First-principles data

Formula; Space group; Case; Functional; E_surf [J m⁻²]
ZrCo2Si2; I4/mmm; (105) surface, no spin; DFT (r2SCAN); 2.30